DFT results

LaSc₂In₃(101) slab (P4/mmm), 10.3 Å film by optB88-vdW => work function 3.63 eV
4Ha-TaSe₂, I_Se center (site 1 of 4), 1 in 24 by r²SCAN+SOC (remark: doubtful: it includes the strain energy of another functional's geometry) => substitution energy 0.40 eV